Crystal	Space group	Case	Method	Remark	Result
PdAgAl₄	R3̄m	7.5 GPa	PBEsol	-	density of states within about 0.2 eV of the Fermi level 0.326 states/eV per atom
Zr₂CN	P4/mmm	(001)-plane biaxial strain: -2.4%	r2SCAN	-	density of states within about 0.2 eV of the Fermi level 0.233 states/eV per atom; mean Fermi velocity 8.597 10⁵ m/s
4H-Cu	P63/mmc	-	LDA	-	density of states within about 0.2 eV of the Fermi level 0.287 states/eV per atom; mean Fermi velocity 11.34 10⁵ m/s
AgCu₃Pd₂Sn₂	R3m	-	WC	-	density of states within about 0.2 eV of the Fermi level 0.330 states/eV per atom
SiGe2C	P3m1	-	r2SCAN+rVV10	-	density of states within about 0.2 eV of the Fermi level 0.393 states/eV per atom; mean Fermi velocity 7.842 10⁵ m/s
Zr2TaMoC4	C2/m	-3% biaxial strain in the (100) plane	r2SCAN	-	density of states within about 0.2 eV of the Fermi level 0.292 states/eV per atom; energy relative to the unstrained cell 40.67 meV/atom; mean in-plane stress, positive in tension -19.18 GPa
NdS	Fm-3m	-1.2% uniaxial strain along [001]	SCAN	-	density of states within about 0.2 eV of the Fermi level 1.149 states/eV per atom; mean Fermi velocity 2.481 10⁵ m/s; spin polarisation near the Fermi level 75.45 %; largest spin moment on one atom 3.020 μB
Be₅Zn	P6/mmm	-	RPBE	-	density of states within about 0.2 eV of the Fermi level 0.198 states/eV per atom
WAs₂ (tungsten diarsenide)	C2/m	uniaxially strained by +1.5% along [100]	PBE	-	density of states within about 0.2 eV of the Fermi level 0.435 states/eV per atom; energy relative to the unstrained cell 3.019 meV/atom; uniaxial stress, positive in tension 3.582 GPa
Ni2Ge	P63/mmc	on the lattice of Pt2Ge	AM05	doubtful: the k-mesh, or the interpolation on it, may be too coarse	density of states within about 0.2 eV of the Fermi level 0.869 states/eV per atom
NbMoN₂	P3m1	-	LDA	-	density of states within about 0.2 eV of the Fermi level 0.595 states/eV per atom; mean Fermi velocity 3.249 10⁵ m/s
A15 V₃Ir	Pm3̄n	-	PBE	-	density of states within about 0.2 eV of the Fermi level 0.704 states/eV per atom